| crystal | method | remark | intra-adsorbate Ti–N bond length [angstrom] | intra-adsorbate N–H bond length [angstrom] |
|---|---|---|---|---|
| Ti(NH2)(HI)I adsorbed on N/Ti-terminated TiN(100) | rev-vdW-DF2 | some starts fell apart, so it may be short-lived | 2.02 | 1.02 |